Calculated properties

transition-state theory on CCSD(T)//PBE0-D3(BJ) predicts that the gas-phase reaction InMe2(dmp) + HF → InMeF(dmp) + CH4 (dmp: 3-dimethylaminopropyl) (remark: not checked against measurements; the barrier from the reactants' complex may be much higher) has a log10 k<sub>eff</sub> (s⁻¹) per molecule at 100 Pa co-reactant pressure and 200 °C of -0.7, a log10 k<sub>eff</sub> (s⁻¹) per molecule at 100 Pa co-reactant pressure and 300 °C of -0.1 and a log10 k<sub>eff</sub> (s⁻¹) per molecule at 100 Pa co-reactant pressure and 400 °C of 0.3.
transition-state theory on PBE0-D3(BJ) predicts that the gas-phase reaction Ta(NtBu)(NMe2)3 + NH3 → Ta(NtBu)(NH2)(NMe2)2 + HNMe2 (remark: not checked against measurements; the barrier from the reactants' complex may be much higher) has a log10 k<sub>eff</sub> (s⁻¹) per molecule at 100 Pa co-reactant pressure and 200 °C of -0.8, a log10 k<sub>eff</sub> (s⁻¹) per molecule at 100 Pa co-reactant pressure and 300 °C of -0.2 and a log10 k<sub>eff</sub> (s⁻¹) per molecule at 100 Pa co-reactant pressure and 400 °C of 0.2.
transition-state theory on PBE0-D3(BJ) gives the gas-phase reaction InEt3 + H2O → InEt2(OH) + C2H6 (remark: not checked against measurements; the barrier from the reactants' complex may be much higher) a log10 k<sub>eff</sub> (s⁻¹) per molecule at 100 Pa co-reactant pressure and 200 °C of -1.0, a log10 k<sub>eff</sub> (s⁻¹) per molecule at 100 Pa co-reactant pressure and 300 °C of -0.4 and a log10 k<sub>eff</sub> (s⁻¹) per molecule at 100 Pa co-reactant pressure and 400 °C of 0.1.
transition-state theory on ωB97M-V//PBE0-D3(BJ) gives the gas-phase reaction Ga(OEt)3 + NH3 → Ga(NH2)(OEt)2 + EtOH (remark: not checked against measurements; the saddle lies below the separated products; the reactants first form a complex; the barrier from the reactants' complex may be much higher) a log10 k<sub>eff</sub> (s⁻¹) per molecule at 100 Pa co-reactant pressure and 200 °C of 4.7, a log10 k<sub>eff</sub> (s⁻¹) per molecule at 100 Pa co-reactant pressure and 300 °C of 4.3 and a log10 k<sub>eff</sub> (s⁻¹) per molecule at 100 Pa co-reactant pressure and 400 °C of 4.1.